| Formula | Space group | System | Theory | Remark | Substitution energy E_sub [eV] |
|---|---|---|---|---|---|
| Al2PBi | I-42d | O substituting for P, sublattice concentration 1/8 | MACE-MPA-0 (machine-learned potential) | - | -2.0 |
| ε-iron monosilicide | P2_13 | Rh substituting for Fe, sublattice concentration 1/32 | r²SCAN | doubtful: the cells may be in different spin or electronic states, so their differences needn't come from the stated change | -1.5 |
| Ba3Ga5 | P6_3/mmc | Sr substituting for Ba (18-fold site), sublattice concentration 1/12 | HSE | - | 0.3 |
| La3Pt9AlB2 | P-3m1 | Sr substituting for La (6-fold site), sublattice concentration 1/6 | r2SCAN+SOC | doubtful: it includes the strain energy of another functional's geometry | 0.8 |
| Y2Ir3Zn | R-3m | Mn substituting for Ir, sublattice concentration 1/12 | TM | doubtful: it includes the strain energy of another functional's geometry | 0.7 |
| In4GaAl3P8 | Cm | Ge substituting for Al (site 2 of 2), 1 in 6 | r²SCAN | - | 2.4 |
| ZrPtGa | P-62c | Hf substituting for Zr, sublattice concentration 1/12 | r2SCAN+SOC | doubtful: it includes the strain energy of another functional's geometry | 0.1 |
| In5Ga2P2As5 | Cm | Ge substituting for P (next to 1 Ga and 3 In), sublattice concentration 1/6 | optPBE-vdW | doubtful: it includes the strain energy of another functional's geometry | 1.3 |
| MoRh2 | Pnma | Pt substituting for Rh (site 1 of 2), sublattice concentration 1/16 | r²SCAN | - | -0.2 |
| Ti4AlSiC2 | P-6m2 | Ta substituting for Ti (site 1 of 2), sublattice concentration 1/16 | GGA-PBEsol | - | 0.3 |
| MgSnSi2O7 | C2 | Al substituting for Si, sublattice concentration 1/6 | vdW-DF2 | doubtful: it includes the strain energy of another functional's geometry | 1.0 |
| V5S4 | I4/m | I substituting for S, sublattice concentration 1/12 | LDA | doubtful: it includes the strain energy of another functional's geometry | 3.2 |
| strontium tin oxide (SrSnO3) | R-3c | Si substituting for Sn, sublattice concentration 1/8 | r²SCAN | - | -2.1 |
| BaAu2Sn | R-3m | Cu substituting for Au, 1 in 16 | HSE | - | 0.4 |
| Sn6SiO8 | F-43m | Fe substituting for Si, 1 in 4 | r2SCAN+rVV10 | - | 4.6 |
| KYRuH6 | F-43m | Rb substituting for K, sublattice concentration 1/8 | HSE | doubtful: it includes the strain energy of another functional's geometry | 0.9 |
| Y2FeCo3Si4 | P-4m2 | Rh substituting for Co (site 2 of 3), 1 in 12 | GGA-PBEsol | - | -0.6 |
| Pt3Al | I4/mcm | Ag substituting for Al, sublattice concentration 1/8 | HSE | doubtful: it includes the strain energy of another functional's geometry | 3.9 |
| Be12Ti | I4/mmm | Hf substituting for Ti, sublattice concentration 1/4 | PET-MAD-S 1.6 (machine-learned potential) | - | -0.1 |
| Sc5AgS8 | I-4m2 | Se substituting for S (next to 4 Sc), 1 in 16 | BEEF-vdW | doubtful: it includes the strain energy of another functional's geometry | 0.5 |
| ordered Ge0.25Si0.75 | Pm | Bi substituting for Ge (next to 3 Ge and 1 Si), sublattice concentration 1/8 | GGA-PBEsol | - | 1.4 |
| ordered YCu2Sn0.5Ge1.5 | C222 | Pt substituting for Cu (site 3 of 3), sublattice concentration 1/12 | GGA-PBEsol | - | -1.0 |
| hexagonal Mn3Sn | P63/mmc | Si substituting for Sn, 1 in 6 | SevenNet-0 (machine-learned potential) | - | -1.5 |
| Hf3PtS8 | C2/m | As substituting for S (site 3 of 4), 1 in 24 | PET-OMat-S (machine-learned potential) | doubtful: it includes the strain energy of another functional's geometry | 2.1 |
| Sb2Se2Te | R3m | Ni substituting for Sb (next to 3 Se and 3 Te), sublattice concentration 1/14 | LDA | doubtful: it includes the strain energy of another functional's geometry | 1.2 |
| Ca2PtGe3 | P6/mmm | Al substituting for Ge, sublattice concentration 1/12 | GGA-PBEsol | - | 0.4 |
| In3GaAl3P7 | R3m | Mg substituting for In (site 1 of 3), 1 in 9 | SOGGA | - | 0.2 |
| braggite (PdPt3S4) | - | Se substituting for S, sublattice concentration 1/16 | LDA | doubtful: it includes the strain energy of another functional's geometry | 0.6 |
| L12 zirconium trialuminide | Pm-3m | vanadium substituting for Zr, sublattice concentration 1/8 | PET-OMAD-S (machine-learned potential) | - | 1.6 |
| L12 Ni3Sn | - | As substituting for Sn, sublattice concentration 1/8 | TM | - | 0.2 |
| stannite copper cadmium germanium selenide | - | Sc substituting for Cd, sublattice concentration 1/5 | r2SCAN+D3(BJ) | - | -1.6 |
| YPtPdIn | F-43m | Zn substituting for Pt, sublattice concentration 1/8 | TM | doubtful: it includes the strain energy of another functional's geometry | 1.2 |